Calculated properties

At the r2SCAN level, the (010) surface of GaAlSb2 (Pmc21) (15.0 Å film) shows an E_vac − E_VBM of 4.82 eV. According to PBE, the (010) face of beta-TaNO (thickness t = 5.1 Å) has an E_vac − E_VBM of 3.32 eV.